Calculated properties

Compound; Space group; Method; Remark; Mixing energy relative to TaFe4Cd and TaMn4Cd in the F-43m structure [meV atom⁻¹]
TaMn2Fe2Cd; C2; MACE-MPA-0 (machine-learned potential); -; 41.99
Cd2Fe7MnTa2; Pm, monoclinic; DFT-r2SCAN; doubtful: it includes the strain energy of another functional's geometry; -2.877